DFT results

indium gallium aluminum phosphide (InGaAl2P4) (Cm, no. 8), (001) biaxial strain, ε∥ = -4.5%, ε⊥ = 0 by MS1 -> energy relative to the unstrained cell 59.79 meV/atom, mean in-plane stress, positive in tension -10.58 GPa
cesium selenide (Fm-3m, no. 225), using the Cs2S cell parameters by HSE06 -> theoretical band gap 2.85 eV
silica (Ibam, no. 72), under uniaxial strain of -1.2% in the [100] direction by PBEsol -> lowest optical phonon at the zone centre (negative if imaginary) -41.00 cm⁻¹, mean electronic relative permittivity 2.445, long-wavelength refractive index (mean over directions) 1.564 [measured: unstrained SiO2 (amorphous): electronic permittivity = 2.13 (293 K, square of refractive index); unstrained SiO2 (quartz, P3121): refractive index = 1.55 (visible range)]
TiNi4Ga (Cmmm) by BEEF-vdW -> volume 13.0 Å³/atom